When a Ga atom (bonded to 4 O at 1.79 to 1.90 Å) in melt-quenched amorphous InGaZnO4 (quench rate 3 K/ps) (defect-free quenched configuration #3) is calculated with r²SCAN (remark: such values missed their lab check; a learned potential made the glass), the nuclear quadrupole coupling constant C_Q of ⁷¹Ga is 13.3 MHz and the electric field gradient asymmetry parameter is 0.43.
We ran LC-ωPBE-D3(BJ)/SMD//B3LYP-D4 on the aqueous cleavage of the Ge-O bond of GeCl2(OH)-OGeH3 (a cluster model of GeO2) by F⁻ (3 further explicit waters, etchant at 1 mol/L, associative path) (remark: this method missed its lab check) and found that its ΔG(separated reactants → reactant complex) at 25 °C is 21.9 kJ/mol, its free energy of the Ge–F bond-forming transition state TS1 relative to the isolated reactants at 25 °C is 32.6 kJ/mol, its Gibbs energy change from the separated reactants to the first intermediate (adduct) at 25 °C is 4.7 kJ/mol, its G(TS2) − ΣG(isolated reactants) for the Ge–O bond-forming step at 25 °C is 24.5 kJ/mol, its free energy of intermediate 2 (an adduct) with respect to the isolated reactants at 25 °C is 18.3 kJ/mol and its ΔG(separated reactants → TS3) at 25 °C with 3 H transfers in TS3 is 43.9 kJ/mol.
We ran r2SCAN+rVV10 on TiI4 on hydroxylated monoclinic ZrO2(-111) with 4.5 bridging OH per nm² (molecularly adsorbed at 0.75 per nm²) (remark: a bond of the surface opens) and found that its surface preparation energy (distortion to the adsorption geometry) is 2.38 eV, its energy cost of distorting the adsorbate from its free geometry to its adsorbed geometry is 2.39 eV, its interaction term of the adsorption energy, with adsorbate and surface in their deformed geometries is -7.39 eV, its nonlocal correlation contribution to the adsorption energy (dispersion) is -0.75 eV, its adsorption-induced change in zero-point energy is 0.02 eV and its maximum harmonic frequency of the adsorbate is 346 cm^-1.
We ran LAK on r2SCAN geometries on a Ga atom (bonded to 4 O; to 5 O without the defect; 3.52 Å from the defect) at an O vacancy holding one H (charge -1; as H on metal; the missing O was bonded to 2 In and 1 Ga; nearest metals Ga at 1.7 Å, In at 2.3 Å, In at 2.4 Å, Ga at 3.1 Å and In at 3.2 Å) in amorphous In-Ga oxide (In:Ga = 1:1) (remark: such values missed their lab check; a learned potential made the glass; metals trap two of the electrons, and in HSE06 such forms are almost never as stable as charge +1) and found that its nuclear quadrupole coupling constant C_Q of ⁷¹Ga is -18.9 MHz.
We ran PBEsol on r2SCAN geometries on C on O's site (1.4 Å outside the electrode's outer plane that the polarization points towards; nearest its centre are C at 0.0 Å, Ti at 2.1 Å and Hf at 2.1 Å) in a stack of TiN(111)/o-Hf0.5Zr0.5O2/TiN(111) heterostructure with extra O at an areal density of 5.6 nm⁻² (remark: atoms' shifts narrowly missed their lab check; one small model of the interface; the oxide has a head-to-head domain wall) and found that its defect-induced O 1s core-level binding-energy shift without final-state effects, for an individual atom 3.4 Å from the defect centre is -0.09 eV.
When the electron-attachment-induced cleavage of vapor-phase AlF2Cl into neutral AlFCl and the atomic fluorine anion is calculated with PBE0-D3(BJ)//ωB97X-D3(BJ) (remark: not checked against measurements), the 0 K thermochemical threshold energy is 3.12 eV.
When a Si DB with three Si nearest neighbours near the interface of Si(001)/SiO2/HfO2:La (0.7 Å into the Si from interface 1, the upper (001) face of Si against SiO2, Fermi level at the VBM of Si, against H2 molecules) is calculated with r²SCAN (remark: one site in one model; not checked against measurements), the ΔEf (q = +1) from the H-terminated site is 1.14 eV, the ΔEf (q = 0) from the H-terminated site is 1.02 eV and the ΔEf (q = -1) from the H-terminated site is 1.64 eV.
We ran LAK on La on Ti's site in a stack of monoclinic HfO2(010) between TiN(001) electrodes with 3.7 more O per nm² (in the electrode's outer plane at interface 1, at a site bonded to 5 N + 1 O, 9.4×10¹³ per cm²) (remark: one site in one model; not checked against measurements) and found that its defect formation energy (DFE) at the electrode's EF, w.r.t. La(dhcp) and Ti(hcp) is 2.51 eV.